Computed values

1. isolated neutral B–Cs atom pair, lowest electronic state found, relative to the separate atoms: scalar-relativistic ωB97M-V (remark: not checked against measurements; the basis may hold a barely bound electron too tightly) interaction energy (0.15 Å apart) 9032.7 eV, interaction energy (0.45 Å apart) 820.4 eV
2. low-density amorphous structure of InGaZnO4 at 5.53 grams per cubic centimetre, O atom (bonded to 1 In, 1 Ga and 1 Zn; 3.20 Å from the defect) at interstitial H (charge -1; as H on metal; nearest metals Zn at 1.7 Å, In at 1.9 Å, Zn at 2.9 Å, In at 2.9 Å and In at 3.4 Å): r2SCAN (remark: such values missed their lab check; a learned potential made the glass; usually not the lowest form at this charge) quadrupole coupling C_Q of ¹⁷O 5.25 MHz, field-gradient asymmetry η 0.57
3. bare CoSi2(111) with Si-Co-Si trilayer termination, etch step Cl2(g) → 2 Cl (each on 1 Co and 1 Si) (Cl2 breaking its Cl-Cl bond), 1.10 nm² cell: r2SCAN+rVV10 (remark: not checked against measurements) adsorption energy before reaction (negative if bound) -0.24 eV, reaction energy (from the separated reactants to the product) -4.30 eV
4. bare C54 TiSi2(001) surface, reaction MoCp2H2 → MoH2(C5H5)* + C5H5* (MoCp2H2 = bis(cyclopentadienyl)dihydridomolybdenum), 1.57 nm² cell: rev-vdW-DF2//r2SCAN+rVV10 (remark: r2SCAN+rVV10 missed its lab check on barriers; a higher saddle may lie on the way; other bonds change too; the adsorbed molecule has a nearly broken bond; the slab has a lower form) activation barrier (from the adsorbed state) 1.05 eV
5. CuAl2 (I4/mcm), free-standing 1.7 nm thick (100) film, 17 atomic layers, both faces Al-terminated and cut 1.09 Å above the next Al layer, 300 K, current along [001]: PBEsol on rescaled r2SCAN geometries (remark: not checked against measurements) ballistic conductance per width (Fermi level shifted by -0.2 eV) 18.5 G₀/nm, ballistic conductance per width (Fermi level shifted by -0.1 eV) 19.2 G₀/nm, ballistic conductance per width (Fermi level shifted by +0.1 eV) 20.7 G₀/nm, ballistic conductance per width (Fermi level shifted by +0.2 eV) 20.6 G₀/nm
6. YRe2 (P63/mmc), r2SCAN structure: HSE06 + Boltzmann transport with a constant mean free path (remark: not checked against measurements) transverse orbital magnetoresistance Δρ/ρ (averaged over three axes, with field times mean free path at 100 T nm) 1.9 %, transverse orbital magnetoresistance Δρ/ρ (averaged over three axes, with field times mean free path at 1000 T nm) 46 %, longitudinal orbital magnetoresistance Δρ/ρ (averaged over three axes, with field times mean free path at 100 T nm) 0.77 %, longitudinal orbital magnetoresistance Δρ/ρ (averaged over three axes, with field times mean free path at 1000 T nm) 10 %
7. decomposition of adsorbed CH3NC(C)O to adsorbed CH3NCO and adsorbed atomic carbon on the Ru(10-11) surface: rev-vdW-DF2 (remark: this method missed its lab check) activation barrier from the adsorbed reactant 0.61 eV
8. c(4×4)β reconstruction of clean GaAs(001), reaction H2S(g) → SH* + H* (dissociative adsorption) at the two atoms of one dimer (bare As and bare As), the dimer is the middle one of its block, 1.28 nm² cell: rev-vdW-DF2//r2SCAN+rVV10 (remark: r2SCAN+rVV10 missed its lab check on barriers) activation barrier (from the adsorbed state) 1.23 eV, transition-state energy (relative to the separated reactants) 1.05 eV, reverse barrier 0.25 eV, overall barrier (largest rise from any state to a later one) 1.23 eV
9. wurtzite-structure (B4) CoO(0001) with 5.7 bridging OH per nm², standing in for the native oxide of cobalt, tricarbonyl(trimethylenemethane)ruthenium adsorbed on a full inhibitor layer of acetic acid (bound by AcOH + OH* → C2H3O2* + H2O; 5.7 per nm²), 1.40 nm² cell, gas at 10 Pa: transition-state theory on r2SCAN+rVV10 (remark: not checked against measurements; with estimated vibrations) log10 of the equilibrium fractional coverage by the intact molecule, ignoring reactions (250 °C) -10.4
10. bare Co(0001), ordered monolayer of the carboxylic acid C5H10O2 (R-COOH → RCOO* + ½ H2, R = butyl): rev-vdW-DF2 (remark: not checked against measurements; a small difference, which magnifies errors) reaction energy per added molecule (on going from 3.81 to 4.76 per nm², negative if favourable) -1.4 eV, reaction energy per added molecule (on going from 4.76 to 5.44 per nm², negative if favourable) -0.7 eV
11. pair of neutral He atoms in vacuum, lowest electronic state found, relative to the separate atoms: scalar-relativistic ωB97M-V (remark: the same calculation in r2SCAN missed its lab check on noble gases' repulsion below 80 eV) interaction energy (0.6 Å apart) 18.59 eV, interaction energy (0.7 Å apart) 12.77 eV, interaction energy (0.8 Å apart) 8.710 eV, interaction energy (0.9 Å apart) 5.899 eV, interaction energy (1 Å apart) 3.967 eV, interaction energy (1.1 Å apart) 2.650 eV
12. (110) face of alpha-PdCl2, reaction Pd(CO)* + CO(g) → Pd(CO)2* at a top Pd atom (originally bonded to 4 Cl), 1.55 nm² cell: HSE06-D3(BJ)//r2SCAN+rVV10 (remark: not checked against measurements; a state may be metastable) reaction energy of the ligand's uptake -0.44 eV
13. Si–Cl bond-breaking reaction of SiH3-Cl with HF in water, 3 further explicit waters, etchant at 1 mol/L, associative path: r2SCAN-D4/SMD//B3LYP-D4 (remark: this method missed its lab check; no saddle was found, so a constrained structure stands in for it) Gibbs energy of the second transition state relative to the separated reactants (Si-Cl breaks, 25 °C) 40.0 kJ/mol
14. amorphous oxide with a metal composition of In:Ga:Zn = 2:1:3, Zn atom (bonded to 4 O; 2.38 Å from the defect) at interstitial H (charge +1; as a hydroxyl; nearest metals Zn at 2.3 Å, Zn at 2.4 Å, Ga at 2.5 Å, In at 2.9 Å and In at 2.9 Å): r2SCAN (remark: such values missed their lab check; a learned potential made the glass) quadrupole coupling C_Q of ⁶⁷Zn 28.1 MHz, field-gradient asymmetry η 0.26
15. the gas-phase reaction InCl2(OtBu) → InCl2(OH) + Me2C=CH2: PBE0-D3(BJ) magnitude of the transition state's imaginary frequency 1467 cm-1, C-H distance in the transition state (breaking bond) 1.292 Å, O-C distance in the transition state (breaking bond) 2.085 Å, O-H distance in the transition state (forming bond) 1.329 Å
16. gas-phase dissociation ZrPhCl3⁺ → ZrPhCl2⁺ (rearranged) + Cl: ωB97M-V//ωB97X-D3(BJ) (remark: not checked against measurements) dissociation energy at 0 K 2.85 eV